Simulation summary

[r2SCAN+U] CuBeO2 in P-4m2: formation energy = -1.9 eV per atom
[r2SCAN+U] CaNiSi₂O₆ in C2/c: formation energy = -2.9 eV per atom
[DFT (r2SCAN)] full-Heusler Rh₂MnGe: formation energy = -0.6 eV per atom
[DFT (r2SCAN)] Nb₄Si₃ in C2/c: formation energy = -0.5 eV per atom
[DFT (r2SCAN)] Ag₄CdFe₂SnO₈ in P1: formation energy = -1.1 eV per atom
[r2SCAN+rVV10] Cu4HfO4 in Pcca: formation energy = -1.5 eV per atom
[hybrid DFT (HSE06)] BeIn₂Al₆SiN₁₀ in P1: formation energy = -1.1 eV per atom
[DFT (r2SCAN)] Zr₂TiN₄ in I4̄2d: formation energy = -1.6 eV per atom
[DFT (r2SCAN)] ScTi₃N₅ in P1̄: formation energy = -1.8 eV per atom
[DFT (r2SCAN)] Mo₂Mn₂CuAl₂B₂ in Cmmm: formation energy = -0.3 eV per atom
[r2SCAN+rVV10] Ir₂MoO₇ in Cmc2₁: formation energy = -1.3 eV per atom
[r2SCAN+rVV10] TiCoNi₂Sb₄ in P3m1: formation energy = -0.2 eV per atom
[DFT (r2SCAN)] Mg3Si4(BF4)6F16 in P-3: formation energy = -3.3 eV per atom
[r2SCAN+rVV10] vaterite-type YBO₃ in C2/c: formation energy = -3.4 eV per atom
[DFT (r2SCAN)] V2MnB2 in P4/mbm: formation energy = -0.7 eV per atom
[r2SCAN+U] Cu2CdO4 in Fd-3m: formation energy = -0.8 eV per atom
[r2SCAN+U] NiPd₂O₃ in Ama2: formation energy = -0.8 eV per atom
[r2SCAN+rVV10] ScNiAg3Bi3 in P3m1, no spin: formation energy = -0.1 eV per atom
[r2SCAN+U] NiSO₄ in Cmcm: formation energy = -1.5 eV per atom; vs measured: formation enthalpy = -872.9 kJ/mol (298.15 K)
[r2SCAN+rVV10] MnWSiS₆ in Pc: formation energy = -0.8 eV per atom
[DFT (r2SCAN)] KAl₂SbO₆ in C2/m: formation energy = -2.5 eV per atom
[r2SCAN+rVV10] Al₅BiP₄ in I4̄: formation energy = -0.5 eV per atom
[r2SCAN+U] Ac2FeAlO6 in P4/nbm: formation energy = -3.3 eV per atom
[r2SCAN+rVV10] BiInWSe₅ in P1̄: formation energy = -0.5 eV per atom
[DFT (r2SCAN)] Fe3VO6 in Pna21: formation energy = -1.9 eV per atom
[r2SCANh] RbCaScS3 in P21/m: formation energy = -2.1 eV per atom
[r2SCAN+U] Y₃MnO₆ in P4/mmm: formation energy = -3.3 eV per atom
[DFT (r2SCAN)] Na₃La₉Gd₄Ru₄I₂₀ in P1: formation energy = -1.3 eV per atom
[r2SCAN+rVV10] InGeSb in P3: formation energy = -0.1 eV per atom
[DFT (r2SCAN)] Heusler Fe2TiSn in Fm-3m: formation energy = -0.1 eV per atom
[DFT (r2SCAN)] Ba₂Sc₂Se₅ in Cmc2₁: formation energy = -2.1 eV per atom
[DFT (r2SCAN)] BaO in P6₂22: formation energy = -2.7 eV per atom; vs measured: BaO (rock-salt, Fm-3m): formation enthalpy = -133.4 kcal/mol (298 K)